Simulation summary

Crystal, Case, Method, Remark, Gibbs free energy change on adsorption (harmonic) at 200 °C and 10 Pa [eV], Gibbs free energy change on adsorption (harmonic) at 300 °C and 10 Pa [eV], Gibbs free energy change on adsorption (harmonic) at 400 °C and 10 Pa [eV]
Ni(Me-amd)2 adsorbed on Ni(111), "Me-amd: N,N'-dimethylacetamidinate", rev-vdW-DF2, this method missed its lab check on binding energies, -1.40, -0.98, -0.57
HI adsorbed on Si-terminated ZrSi2(021) (axes c < a < b), -, rev-vdW-DF2, this method missed its lab check on binding energies, 0.59, 0.81, 1.03
NiI2 adsorbed on Si-terminated NiSi2(111), -, RPBE//rev-vdW-DF2, the same calculation in rev-vdW-DF2 missed its lab check on binding energies, -1.05, -0.78, -0.51
CH₄ on Al-terminated θ-CuAl₂(001), -, optB88-vdW//rev-vdW-DF2, the same calculation in rev-vdW-DF2 missed its lab check on binding energies, 0.63, 0.78, 0.92
H₂O_ads on rhodium (211), -, optB88-vdW//rev-vdW-DF2, the same calculation in rev-vdW-DF2 missed its lab check on binding energies, 0.38, 0.58, 0.77
"SiCl₃N(CH₃)₂ on Si-terminated RhSi(011) in the MnP structure, indexed with b < a < c", -, rev-vdW-DF2, this method missed its lab check on binding energies, 0.45, 0.74, 1.03
SiI₃CH₃ adsorbed on the Si-terminated (101̄1) surface of hexagonal MoSi₂, -, rev-vdW-DF2, this method missed its lab check on binding energies, 0.65, 0.92, 1.18
I2 on Si-terminated TaSi₂(101̄2), -, RPBE//rev-vdW-DF2, the same calculation in rev-vdW-DF2 missed its lab check on binding energies, 0.85, 1.08, 1.31
Al/Ir-terminated IrAl(110) with adsorbed IrCl(CO)₃, -, optB88-vdW//rev-vdW-DF2, "the same calculation in rev-vdW-DF2 missed its lab check on binding energies; some starts fell apart, so it may be short-lived", -1.43, -1.13, -0.83
Ir(211) with adsorbed cyclo-CH₂CH₂CH₂CH₂CHCH, -, rev-vdW-DF2, this method missed its lab check on binding energies, -0.82, -0.55, -0.28
H₂O adsorbed on the Si-terminated HfSi(210) surface (b < c < a), -, r2SCAN+rVV10//rev-vdW-DF2, the same calculation in rev-vdW-DF2 missed its lab check on binding energies, 0.00, 0.21, 0.42
SiCl₂* on Si-terminated C54-TiSi₂(111), -, rev-vdW-DF2, this method missed its lab check on binding energies, -0.67, -0.42, -0.17